1. cubic MnRuRhGe in F-43m, cubic: r²SCAN magnetization M 1.0 μ_B/atom
2. trigonal Y<sub>2</sub>ErAuZn<sub>2</sub> in P-3m1, trigonal: HSE magnetization M 0.5 μ_B/atom
3. rhombohedral Ba<sub>2</sub>SrMnReO<sub>8</sub> in R3m, rhombohedral: MGGAC magnetization M 0.3 μ_B/atom
4. tetragonal CrMn<sub>2</sub>Ni in P4/mmm, tetragonal, +1.5% [100] uniaxial strain: LDA (remark: doubtful) magnetization M 1.1 μ_B/atom
5. tetragonal Mn<sub>4</sub>Pd<sub>3</sub>Cu in P4/mmm, tetragonal: LDA (remark: not the ground state) magnetization M 2.1 μ_B/atom
6. trigonal MgPd<sub>3</sub>Ni<sub>2</sub> in P-3m1, trigonal: HSEsol magnetization M 0.5 μ_B/atom
7. Co3Ag2Ru3 in P3m1: LDA (remark: not the ground state) magnetization M 0.4 μ_B/atom
8. rhombohedral manganese metasilicate in R-3, rhombohedral: r²SCAN+rVV10 magnetization M 0.0 μ_B/atom
9. Gd3RhZn2 in P4/mmm: GGA-PBEsol magnetization M 3.6 μ_B/atom
10. orthorhombic Mn<sub>3</sub>Ga<sub>2</sub>Al in Cmmm, orthorhombic: PBEsol+SOC magnetization M 1.3 μ_B/atom
11. tetragonal NbNi in P4/mmm, tetragonal, with the lattice vectors of NbPt: LDA magnetization M 0.0 μ_B/atom
12. trirutile nickel tantalate: r²SCAN magnetization M 0.2 μ_B/atom